Calculated properties

[a mean-field microkinetic model on optB88-vdW//rev-vdW-DF2 (worse than guessing on published processes)] thermal ALD cycle [RhCl(PF3)2]2/purge/NH3/purge for Rh growth on Rh(211), doses: 10 Pa for 2 s then 100 Pa for 10 s, with 5 s purges (remark: this model missed its lab check; every site acts as a step edge in the model): upper bound of the ALD temperature window, 50–400 °C scan = 275 °C
[a mean-field microkinetic model on rev-vdW-DF2 (worse than guessing on published processes)] Ru(10-11) substrate under thermal ALD of Ru (Ru(chd)(CO)3 dose, then O3, then H2), doses: 10 Pa for 2 s then 100 Pa for 10 s then 100 Pa for 10 s, with 5 s purges, chd: 1,3-cyclohexadiene (remark: this model missed its lab check; the precursor already loosens a ligand as it lands; the model has no sink for the precursor's carbon, so any that stays limits growth; no sign that the precursor is stable; saturation is unsure, as dense layers rebuild the surface; rests on which adsorbates are assumed to crowd each other; the precursor may go on decomposing, so the real window may end far lower; the film may be impure; by-products leave only because the model's crowding weakens their binding): upper bound of the ALD temperature window, 50–400 °C scan = 75 °C
[a mean-field microkinetic model on RPBE//rev-vdW-DF2 (worse than guessing on published processes)] thermal Ir ALD process (precursor: (1,5-cyclooctadiene)(ethylcyclopentadienyl)iridium(I), reactant: H2, substrate: Ir(211)), doses: 10 Pa for 2 s then 100 Pa for 10 s, with 5 s purges, cod: 1,5-cyclooctadiene (remark: this model missed its lab check; every site acts as a step edge in the model; the precursor already loosens a ligand as it lands; the model has no sink for the precursor's carbon, so any that stays limits growth; no sign that the precursor is stable): upper bound of the ALD temperature window, 50–400 °C scan = 400 °C
[a mean-field microkinetic model on r²SCAN+rVV10//rev-vdW-DF2 (worse than guessing on published processes)] Co thermal ALD on the Co(0001) surface with Co(acac)2 as the precursor and NH3 as the co-reactant, doses: 10 Pa for 2 s then 100 Pa for 10 s, with 5 s purges, acac: acetylacetonate (remark: this model missed its lab check; the model has no sink for the precursor's carbon, so any that stays limits growth; no sign that the precursor is stable; the precursor may be bound too weakly, as this method favours another spin; saturation is unsure, as dense layers rebuild the surface): upper bound of the ALD temperature window, 50–400 °C scan = 400 °C
[a mean-field microkinetic model on rev-vdW-DF2 (worse than guessing on published processes)] NiCl2(TMEDA)/SiH2I2 thermal ALD process for NiSi on NiSi(111) with mixed Ni/Si termination, doses: 10 Pa for 2 s then 100 Pa for 10 s, with 5 s purges, tmeda: tetramethylethylenediamine (remark: this model missed its lab check; growth from the precursor alone may be false; the model has no sink for the precursor's carbon, so any that stays limits growth; no sign that the precursor is stable; some by-products' volatility is assumed; a dose's limit may be the assumed depth at some temperatures): upper bound of the ALD temperature window, 50–400 °C scan = 400 °C
[a mean-field microkinetic model on optB88-vdW//rev-vdW-DF2 (worse than guessing on published processes)] thermal ALD of TiN on N/Ti-terminated TiN(100) from Ti(N(CH3)2)3Cp, then H2, then NH3, doses: 10 Pa for 2 s then 100 Pa for 10 s then 100 Pa for 10 s, with 5 s purges (remark: this model missed its lab check; the model lacks some of a nitride's states, so a lack of growth may be false; growth from the precursor alone may be false; the model has no sink for the precursor's carbon, so any that stays limits growth; no sign that the precursor is stable): upper bound of the ALD temperature window, 50–400 °C scan = 375 °C